DFT results

tetragonal CaRu2Sn2B [P4/mmm, No. 123] / r2SCAN meta-GGA / mean interband ε2 from 800 to 2500 nm: 18
tetragonal Zr2FeZn [P4/mmm, No. 123] / r2SCAN meta-GGA / mean interband ε2 from 800 to 2500 nm: 33
monoclinic V3C2 [P21/m, No. 11] / r2SCAN meta-GGA / mean interband ε2 from 800 to 2500 nm: 39
NiIr5Ga4 [P4/mmm] / r2SCAN meta-GGA / mean interband ε2 from 800 to 2500 nm: 28
rhombohedral Ba2Pt6ZnP [R-3m, No. 166] / r2SCAN meta-GGA / mean interband ε2 from 800 to 2500 nm: 29
orthorhombic SrIrAs2 [Cmcm, No. 63] / r2SCAN meta-GGA / mean interband ε2 from 800 to 2500 nm: 23
tetragonal Sr2Pd2Pt2P3 [I-4m2, No. 119] / r2SCAN meta-GGA / mean interband ε2 from 800 to 2500 nm: 20
orthorhombic dichromium boride [Pnma, No. 62] / r2SCAN meta-GGA / mean interband ε2 from 800 to 2500 nm: 45